First-principles data

formula, symmetry, case, method, remark, result
Hf2Pd, I4/mmm, -, RPBE, -, electronic density of states near the Fermi level (within about 0.2 eV) 0.724 states/eV per atom; Fermi velocity averaged over the Fermi surface 4.095 10⁵ m/s
BaV2H2, P-3m1, -, PBEsol, -, electronic density of states near the Fermi level (within about 0.2 eV) 0.974 states/eV per atom
NaCl-type scandium monophosphide, -, -, MS2, -, electronic density of states near the Fermi level (within about 0.2 eV) 0.102 states/eV per atom
hafnium silicon telluride, P4/nmm, -, LDA, -, electronic density of states near the Fermi level (within about 0.2 eV) 0.167 states/eV per atom
hcp elemental cadmium, -, +1.5% (10-10) biaxial strain, PBEsol, doubtful, electronic density of states near the Fermi level (within about 0.2 eV) 0.243 states/eV per atom; ΔE vs. the undeformed cell 3.464 meV/atom
B1 hafnium(IV) carbide, -, -, r²SCAN, -, electronic density of states near the Fermi level (within about 0.2 eV) 0.121 states/eV per atom; intraband plasma frequency ω_p (isotropic average) 3.676 eV; direction-averaged ρλ 27.95 10⁻¹⁶ Ω m²
NaTl-type NaIn, -, "ε_biax = +2.4% in the (001) plane, all other strains zero", r²SCAN, -, electronic density of states near the Fermi level (within about 0.2 eV) 0.178 states/eV per atom; Fermi velocity averaged over the Fermi surface 7.467 10⁵ m/s; ΔE vs. the undeformed cell 5.273 meV/atom; half-trace of the in-plane stress tensor (compression negative) 1.339 GPa
L12 ScIn3, -, -, PBE, -, electronic density of states near the Fermi level (within about 0.2 eV) 0.500 states/eV per atom